cubic AsTe (No. 225) by DFT (PBEsol) (remark: doubtful) -> DOS near E$_F$ (about ±0.2 eV) 0.535 states/eV per atom, mean Fermi speed 14.82 10⁵ m/s
monoclinic PtS$_8$SnZr$_2$ (No. 15) by DFT (PBEsol) (remark: doubtful) -> directionally averaged hole effective mass (harmonic mean) 0.704 m_e
Ti2Se3S, sheet, +3% biaxial strain in its plane by r2SCAN meta-GGA -> ionisation energy 6.62 eV
tetragonal Ag$_2$MnNi (No. 123), in the MnNiZn$_2$ lattice by DFT (PBEsol) -> DOS near E$_F$ (about ±0.2 eV) 0.724 states/eV per atom, mean Fermi speed 3.878 10⁵ m/s, electron spin polarization in an energy window around E$_F$ -20.01 %, highest spin moment of any atom 2.971 μB
orthorhombic MoO$_9$W$_2$ (No. 65), +1.2% uniaxial deformation along [010] by DFT (PBEsol) -> lattice parameter along the a axis 7.388 Å, b 12.95 Å, lattice constant c 3.801 Å, ρ$_{calc}$ 5.549 g/cc, mean nearest-neighbour distance 1.904 Å, d$_{min}$(W–first shell) 1.900 Å
AsB, 2D sheet by HSE06@PBE -> ionisation energy 5.11 eV
ordered SbOCl$_{0.5}$Br$_{0.5}$, 2D sheet by HSE06@PBE -> ionisation energy 7.23 eV
SnGeS2 (Pmn21), at 2 GPa by rVV10 -> longest center-to-vertex distance in the S coordination polyhedron 2.681 Å, relative change in volume ΔV/V$_0$ -5.351 %